Calculations on polar orthorhombic (Pca21) Hf0.5Zr0.5O2 with Ga on 3.12% of the cation sites and F on 1.56% of the anion sites (zero external stress, single Zr16Hf15GaO63F SQS cell, lowest-lying free (unconstrained) switching path found, 32-f.u. cell) with HSE06 on r²SCAN+rVV10 geometries (remark: not checked against measurements; its saddle is one of uniform reversal) yield a switching barrier of 47.5 meV per formula unit. With HSE06 on r²SCAN+rVV10 geometries, we obtain for wurtzite AlN containing 33.3 at.% lutetium relative to total cations ((0001) epitaxial film, biaxial strain of 0%, alloy modelled by one Al32Lu16N48 SQS, spatially uniform P reversal passing through hexagonal BN-like layers) (remark: not checked against measurements) a switching barrier of 332.1 meV per formula unit. Calculations on cerium-doped Hf0.5Zr0.5O2 in the polar Pca2_1 phase, Ce on 3.12% of cation sites (zero stress, single Zr16Hf15CeO64 SQS cell, homogeneous polarization switching with polar and spacer layers interchanged) with r²SCAN+rVV10 (remark: not checked against measurements; another path to the same state is lower) yield a switching barrier of 93.5 meV per formula unit. With DFT-r2SCAN, we obtain for wurtzite AlN co-doped with Mg (8.33% of cation sites) and Si (8.33% of cation sites) (σ = 0, Al40Mg4Si4N48 SQS (one configuration), homogeneous P reversal, wurtzite → h-BN-like → inverted wurtzite) (remark: not checked against measurements) a switching barrier of 229.3 meV per formula unit, an energy of the reversed state relative to the start, with the dopants left in place of 2.1 meV per formula unit and a spontaneous polarization (half the charge switched along c) of 135.0 μC/cm². Calculations on wurtzite AlN with In on 8.33% of the cation sites ((0001) film at -3% biaxial strain, one quasi-random Al44In4N48 cell, lowest unconstrained path found for polarization reversal in 48 formula units) with r²SCAN+rVV10 (remark: not checked against measurements) yield a switching barrier of 104.4 meV per formula unit. With DFT-r2SCAN, we obtain for titanium-doped HfO2 in the polar Pca2_1 phase, Ti on 18.8% of cation sites (zero external stress, single Hf26Ti6O64 SQS cell, lowest-lying free (unconstrained) switching path found, 32-f.u. cell) (remark: not checked against measurements; the saddle is unconfirmed) a switching barrier of 8.3 meV per formula unit. With DFT-r2SCAN, we obtain for wurtzite AlN containing 8.33 at.% gadolinium relative to total cations ((0001)-oriented film at -3% biaxial strain, single Al44Gd4N48 special quasirandom structure, lowest unconstrained polarization-switching path found for 48 formula units) (remark: not checked against measurements) a switching barrier of 69.4 meV per formula unit. With DFT-PBEsol, we obtain for wurtzite AlN containing 25 at.% lutetium relative to total cations (zero external stress, single Al36Lu12N48 SQS cell, lowest-lying free (unconstrained) switching path found, 48-f.u. cell) (remark: not checked against measurements) a switching barrier of 70.3 meV per formula unit.